{"compound": "bare molybdenum (110) substrate", "system": "band of the symmetric Mo-C stretch of CH bonded to two C and Mo (mixed with the symmetric Mo-C stretch of CH bonded to two C and two Mo; one mode per cell) at the reacting site after the step C5H5* → C5H4* + H* (earlier: Cp is adsorbed alone), in-plane cell area of 1.1 nm²", "method": "rev-vdW-DF2", "remark": "the product may have lower forms", "mean length of the stretching bonds [Å]": 2.323}
{"compound": "(2×1)-reconstructed silicon (100) surface with one fluorine atom bonded to each dimer atom", "system": "one impact of a neutral 25 eV Cl atom, 0° incidence (along the normal), aimed 0.1 Å from the top Si atom, passing an F 1.5 Å above the top at 0.59 Å and an Si at the top at 0.10 Å, slab temperature 0 K, at the time the force on the projectile peaks", "method": "r²SCAN+rVV10 on r²SCAN geometries", "remark": "not checked against measurements; one trajectory, not a mean", "potential energy (relative to the slab at rest and the projectile far away) [eV]": 8.00}
{"compound": "missing O atom near the interface of amorphous La2O3 with amorphous HfO2", "system": "2.2 Å from interface 2 in a-HfO2, coordinated by 4 Hf", "method": "hybrid DFT (HSE06)", "remark": "one site in one model; the defect moves or rebonds away from this site; not converged with the cell's size; a lower structure may be missing; this method missed its lab check; includes rebonding", "mass-weighted displacement ΔQ between the charge states (+2/0) [amu^½ Å]": 23.7}
{"compound": "AlP:Cd (F-43m, [Cd] = 1.5×10²¹ cm⁻³, 6.25% of the Al sublattice)", "system": "neutral dopants in a periodic supercell, undoped r2SCAN lattice parameters, without SOC", "method": "TASK on r²SCAN geometries", "remark": "the same calculation in HSE06 missed its lab check", "calculated change in the band gap on doping (between the host-like band edges) [eV]": -0.119}
{"compound": "interstitial O at the Σ3 (112)[1-10] symmetric tilt grain boundary in L12 Al3Sc", "system": "1.64 nm² per solute atom", "method": "DFT (r2SCAN)", "remark": "not checked against measurements; the host has moments that may be an artifact; the cut leaves faces that lie above the crystal's plain ones", "Rice-Wang change in the work of separation per solute atom (negative if embrittling) (solute left where the cleavage finds it) [eV]": -0.38, "change in the work of separation per area (solute left where the cleavage finds it) [J/m²]": -0.04, "free-surface segregation energy from an interstitial site in bulk Al3Sc (negative if bound) (solute left where the cleavage finds it) [eV]": -1.59}
{"compound": "β-Si3N4(0001) with NH2 at 6.0 × 10¹⁴ cm⁻² and NH at 6.0 × 10¹⁴ cm⁻²", "system": "reaction N-H* + SiH3(NEt2) → N-SiH3* + HNEt2 (first ligand exchange), in-plane supercell area of 1.50 nm²", "method": "HSE06-D3(BJ)//r²SCAN+rVV10 with a CCSD(T) cluster correction", "remark": "r2SCAN+rVV10 missed its lab check on barriers", "activation barrier (from the adsorbed state) [eV]": 1.37, "transition-state energy (relative to the separated reactants) [eV]": 0.81, "reverse barrier (from the adsorbed products) [eV]": 1.57, "overall barrier (largest rise from any state to a later one, desorption included) [eV]": 1.37}
{"compound": "α-cristobalite SiO2(101) surface with a single-silanol density of 4.9 nm⁻²", "system": "reaction O-Zr(C5H5)(NMe2)2* + NH3 → O-Zr(C5H5)(NH2)(NMe2)* + HNMe2 (co-reactant's ligand exchange; following O-H* + ZrCp(NMe2)3 → O-Zr(C5H5)(NMe2)2* + HNMe2; the grafted Zr is bonded to one O of the surface), A = 1.63 nm² per surface cell", "method": "RPBE//r²SCAN+rVV10", "remark": "r2SCAN+rVV10 missed its lab check on barriers; a barrierless path may exist; a higher saddle may lie on the way; a lower path may exist; other bonds change too", "reverse barrier (largest rise from a minimum to a saddle) [eV]": 0.36}
{"compound": "N_O centre near the interface of Al2O3-capped GaN(0001)", "system": "1.8 Å deep in a-Al2O3 on N-face GaN (000-1), interface 2, 3 Al neighbours", "method": "hybrid DFT (HSE06)", "remark": "one site in one model; includes a wider rearrangement of the stack; this method missed its lab check", "transition level above valence band of GaN (+2/0) [eV]": 0.56, "transition level below conduction band of GaN (+2/0) [eV]": 2.65, "transition level above valence band of amorphous Al2O3 (+2/0) [eV]": 1.82, "transition level below conduction band of amorphous Al2O3 (+2/0) [eV]": 3.62}
{"compound": "Ni(CO)4* ⟶ Ni(CO)3* + CO* on Al/Ni-terminated NiAl(110) with a C2H5 areal density of 2.1 per nm²", "system": "in-plane cell area 0.94 nm²", "method": "r²SCAN+rVV10//rev-vdW-DF2", "remark": "the same calculation in rev-vdW-DF2 missed its lab check on clean surfaces' barriers; the clean surface was searched harder than the layer; no saddle was found on the path; the clean surface's value is doubtful", "energy of the proposed path's top less that on the clean surface, both relative to the gas [eV]": -0.10}
{"compound": "α-alumina", "system": "complex of Cl at the O position and the Al vacancy, most stable geometry for each charge state", "method": "hybrid DFT (HSE06)", "remark": "the spin is unsure; not checked against measurements", "transition level above valence band (0/-1) [eV]": 1.71, "pressure coefficient of the transition level's height above the valence band (0/-1) [meV/GPa]": 7, "pressure coefficient of the transition level's depth below the conduction band (0/-1) [meV/GPa]": 44}
{"compound": "a free-standing (-101) film of 8 cation layers cut from monoclinic (P21/c) HfO2", "system": "with 4 H2O taken up on each face per 35 Å² cell", "method": "r²SCAN+rVV10", "remark": "not checked against measurements; some molecules are loosely bound and turn easily; sensitive to the arrangement of H", "change in ionisation energy from the bare film (from the bulk band edge, mean of both faces) [eV]": -0.10}
{"compound": "4H-SiC", "space_group": "P63mc", "system": "Nb on Si's site, in its lowest form at each charge", "method": "DFT (r2SCAN)", "remark": "not checked against measurements", "lowest principal value of the elastic dipole (positive if it expands the crystal) (charge +1, Fermi level at the valence band top) [eV]": 3.8, "middle principal value of the elastic dipole (positive if it expands the crystal) (charge +1, Fermi level at the valence band top) [eV]": 13.6, "highest principal value of the elastic dipole (positive if it expands the crystal) (charge +1, Fermi level at the valence band top) [eV]": 13.6}
{"compound": "gaseous Se(NHMe)2", "system": "name: bis(methylamido)selenium", "method": "G0W0@ωB97X-D3(BJ)//ωB97X-D3(BJ)", "binding energy of occupied level 1 (counted from the highest, with levels of like energy grouped) [eV]": 8.6, "binding energy of occupied level 2 (counted from the highest, with levels of like energy grouped) [eV]": 9.2, "binding energy of occupied level 3 (counted from the highest, with levels of like energy grouped) [eV]": 10.2, "binding energy of occupied level 4 (counted from the highest, with levels of like energy grouped) [eV]": 11.8, "binding energy of occupied level 5 (counted from the highest, with levels of like energy grouped) [eV]": 13.4, "binding energy of occupied level 6 (counted from the highest, with levels of like energy grouped) [eV]": 14.2}
{"compound": "amorphous InGaZnO4 of low density (5.24 g/cm³)", "system": "O atom (bonded to 2 In, 1 Ga and 1 Zn; 3.84 Å from the defect) at an O vacancy (charge +2; the missing O was bonded to 1 In, 1 Ga and 1 Zn; nearest metals Ga at 2.4 Å, In at 2.5 Å, Zn at 2.6 Å, Ga at 2.8 Å and Zn at 3.3 Å)", "method": "DFT (r2SCAN)", "remark": "not checked against measurements; a learned potential made the glass; without the cell's charged background, about 0.2 eV higher per unit of positive charge; with the core hole its sign may differ", "initial-state O 1s binding-energy shift (relative to its element's mean in the defect-free film) [eV]": 0.39, "initial-state O 1s binding-energy shift (relative to the same atom without the defect) [eV]": 0.18}
{"compound": "CHCHCC(O)CH2CH2CC adsorbed on Ir(100)", "method": "RPBE//rev-vdW-DF2", "remark": "the same calculation in rev-vdW-DF2 missed its lab check", "formation energy (against CH4(g), H2O(g) and H2(g)) [eV]": 9.74}
{"compound": "bilayer of GaSe-type Ga2SSe (Se-Ga-Ga-S from the bottom) on HfS2 in AbC BaaB stacking", "system": "stacking listed bottom to top, anions in uppercase, layers strained to a common in-plane lattice constant", "method": "DFT (LDA)", "remark": "not checked against measurements", "energy relative to AbC AccA stacking [meV per unit cell]": 21.96, "interlayer spacing between the facing atomic planes [Å]": 3.073, "electrostatic potential step (vacuum above minus below) [mV]": -224.1, "interlayer shear mode of rigid layers [cm-1]": 9.9, "interlayer breathing mode of rigid layers [cm-1]": 28.1}
{"compound": "a-Ga-Zn-O (cation ratio Ga:Zn = 5:1)", "system": "O atom (of those within 4 Å) whose 1s level changes most at an O vacancy holding one H (charge -1; with two electrons trapped on metals)", "method": "r²SCAN ΔSCF", "remark": "not checked against measurements; a learned potential made the glass; without the cell's charged background, about 0.2 eV higher per unit of positive charge; some sites include a lasting rearrangement of the glass", "core-level O 1s binding-energy shift (relative to its element's mean in the defect-free film, mean over 27 sites) [eV]": -0.46, "core-level O 1s binding-energy shift (relative to its element's mean in the defect-free film, lowest of 27 sites) [eV]": -1.60, "core-level O 1s binding-energy shift (relative to its element's mean in the defect-free film, highest of 27 sites) [eV]": 0.43, "core-level O 1s binding-energy shift (relative to its element's mean in the defect-free film, mean over the 4 sites where it's bonded to 2 Ga) [eV]": -1.16, "core-level O 1s binding-energy shift (relative to its element's mean in the defect-free film, mean over the 4 sites where it's bonded to 2 Ga and 1 Zn) [eV]": -0.65, "core-level O 1s binding-energy shift (relative to its element's mean in the defect-free film, mean over the 15 sites where it's bonded to 3 Ga) [eV]": -0.31}
{"compound": "a-In-Zn-O (cation ratio In:Zn = 1:5)", "system": "O atom (bonded to 2 In and 2 Zn at 2.00 to 2.23 Å), sample 5, generated by quenching, no defect introduced", "method": "DFT (r2SCAN)", "remark": "such values missed their lab check; a learned potential made the glass", "quadrupole coupling C_Q of ¹⁷O [MHz]": -2.67, "field-gradient asymmetry η": 0.69}
{"compound": "S at an O vacancy near the interface of SiO2 with the polar faces of 4H-SiC", "system": "d = 0.7 Å into a-SiO2 from interface 2, 4H-SiC(000-1) C face / a-SiO2", "method": "HISS", "remark": "one site in one model; one charge is only metastable; the same calculation in HSE06 missed its lab check", "transition level above valence band of 4H-SiC (0/-1) [eV]": 4.69, "transition level above valence band of 4H-SiC (0/-2) [eV]": 4.44, "transition level above valence band of 4H-SiC (-1/-2) [eV]": 4.20}
{"compound": "bare rutile TiO2(110)", "system": "ordered monolayer of the thiol C11H22S (R-SH → RS* + H*, R = undec-10-enyl, H* on a surface anion)", "method": "rev-vdW-DF2", "remark": "this kind of calculation missed its lab check; sensitive to the slab's thickness; at one density or more, not every molecule is bonded to the surface; at one density or more, protons moved, so the layer isn't quite the equation's product", "packing density with the lowest energy per molecule (out of 2.61, 3.49 and 5.23) [molecules/nm²]": 2.61}
{"compound": "metathesis reaction Ga(C2H5)2F + Zn(C2H5)2 → Ga(C2H5)3 + Zn(C2H5)F in the gas phase", "method": "collision-limit rate theory on PBE0-D3(BJ)//ωB97X-D3(BJ)", "remark": "not checked against measurements; no saddle was found, and the real rate may be far lower", "log10 of an upper bound on the rate constant in cm³ molecule⁻¹ s⁻¹ (100 °C, high-pressure limit)": -11.9, "log10 of an upper bound on the rate constant in cm³ molecule⁻¹ s⁻¹ (200 °C, high-pressure limit)": -11.5, "log10 of an upper bound on the rate constant in cm³ molecule⁻¹ s⁻¹ (300 °C, high-pressure limit)": -11.2, "log10 of an upper bound on the rate constant in cm³ molecule⁻¹ s⁻¹ (400 °C, high-pressure limit)": -11.0}
{"compound": "gaseous Fe(acac)3", "system": "name: tris(acetylacetonato)iron", "method": "ωB97X-D3(BJ)", "zero-point energy [eV]": 9.297}
{"compound": "AlFI adsorbed on Al-terminated D023-ZrAl3(110)", "method": "rev-vdW-DF2", "remark": "this method missed its lab check", "formation energy (against Al(s), HF(g), HI(g) and H2(g)) [eV]": -3.66}
{"compound": "Cl diffusion along the Σ3 (112)[1-10] symmetric tilt grain boundary in bcc W", "method": "DFT (r2SCAN)", "remark": "this method missed its lab check; metastable, as the host can rebuild around the defect", "segregation energy from its most stable site in bulk W (negative if bound) [eV]": -0.87}
{"compound": "an N vacancy near the interface of SiO2 on GaN(1-100)", "system": "4.4 Å into the GaN from interface 1, at a site bonded to 4 Ga", "method": "hybrid DFT (HSE06)", "remark": "one site in one model", "net spin moment (charge state 0) [μB]": 1, "shortest distance across the vacancy, Ga-Ga (charge state 0) [Å]": 2.91, "largest Hirshfeld spin of one atom, on Ga (charge state 0) [μB]": 0.14}
{"compound": "alpha-germanium selenide", "space_group": "Pnma", "system": "Gd at the Ge position", "method": "hybrid DFT (HSE06)", "remark": "a further charge may be stable; this method missed its lab check", "highest stable charge [e]": 1, "lowest stable charge [e]": 0.00}
{"compound": "w-aluminum nitride", "system": "complex of Zr at the Al position and the N self-interstitial, charge +1, C1 but nearly Cs symmetry, atom: the defect's N, with 1 N, 2 Al and 1 Zr as neighbours", "method": "DFT (r2SCAN)", "remark": "the structure changed as it relaxed", "on-site force constant (stiffest axis, with all other atoms held) [eV/Å²]": 50.2, "on-site force constant (middle axis, with all other atoms held) [eV/Å²]": 16.3, "on-site force constant (softest axis, with all other atoms held) [eV/Å²]": 10.3}
{"compound": "C-type yttrium oxide", "system": "Sb at the Y position, Y site in a shell of 6 O, mean radius 2.28 Å, charge states +2 and +1 with net moments of 0 μB and 1 μB respectively", "method": "hybrid DFT (HSE06)", "remark": "one charge is never the lowest (negative U)", "transition level above valence band (+2/+1) [eV]": 3.66, "transition level below conduction band (+2/+1) [eV]": 2.00}
{"compound": "cubic indium oxide", "system": "complex of Zr at the In position and an interstitial F atom, charge +1, spin 1/2, on the In site with 6 O at a mean 2.19 Å, about C1 symmetry, nucleus: O with 4 In at 2.13 to 2.23 Å, 2.62 Å from the atom with the most spin", "method": "hybrid DFT (HSE06)", "remark": "a lower, rearranged state exists", "principal ¹⁷O hyperfine value (smallest in size) [MHz]": 0.57, "principal ¹⁷O hyperfine value (middle in size) [MHz]": 0.67, "principal ¹⁷O hyperfine value (largest in size) [MHz]": -37.6, "core-polarization part of the isotropic ¹⁷O hyperfine coupling [MHz]": 10.9}
{"compound": "a-Ga-Zn-O (cation ratio Ga:Zn = 2:1)", "system": "O atom (bonded to 2 Ga and 1 Zn at 1.83 to 2.02 Å), sample 4, generated by quenching, no defect introduced", "method": "DFT (r2SCAN)", "remark": "such values missed their lab check; a learned potential made the glass", "quadrupole coupling C_Q of ¹⁷O [MHz]": 5.23, "field-gradient asymmetry η": 0.65}
{"compound": "hydroxyl-covered m-ZrO2(-111) with terminal OH at 2.3/nm², bridging OH at 2.3/nm² and H2O at 2.3/nm²", "system": "surface Zr atom (bonded to 6 O, and to N of the adsorbate; 1.9 Å below the adsorbate-free surface's top heavy atom) beside the adsorbed product of the step O-H* + Hf(NEtMe)4 → O-Hf(NEtMe)3* + HNEtMe, at a coverage of 0.75/nm²", "method": "r²SCAN ΔSCF on r²SCAN+rVV10 geometries", "remark": "its lab check passed, but had no case like this; the product may have lower forms; less sure for a transition metal in a compound", "core-level Zr 3d5/2 binding-energy shift (relative to the substrate's own line) [eV]": 0.00, "initial-state part of the Zr 3d5/2 shift (relative to the substrate's own line) [eV]": 0.08, "final-state (screening) part of the Zr 3d5/2 shift (relative to the substrate's own line) [eV]": -0.08}
{"compound": "Ru(dmbd)(CO)3 adsorbed on Ru(10-15) precovered with 5.9 NH per nm²", "system": "1.69 nm² cell, dmbd: 2,3-dimethylbutadiene", "method": "optB88-vdW//rev-vdW-DF2", "remark": "the same calculation in rev-vdW-DF2 missed its lab check on clean surfaces; the layer rearranges into a higher form than its reference, and a lower one may exist; an adsorbed state may be short-lived; it may split as it lands; the search may have missed a lower arrangement of the layer", "change in adsorption energy from the clean surface (positive if weaker) [eV]": 1.62}